Computed values

| Formula | Space group | Method | Result |
|---|---|---|---|
| ordered Ge₀.₃₇₅Sn₀.₅Si₀.₁₂₅ | I4̄2m, no. 121 | SevenNet-l3i5 (machine-learned potential) | mixing energy relative to Ge₃Si₅ and Ge₃Sn₅ in the I4̄2m structure 17.35 meV/atom |
| BaZnAlSi2 | I-4m2 | GGA-PBEsol | lowest optical phonon frequency at Γ (imaginary shown as negative) 102.2 cm⁻¹ |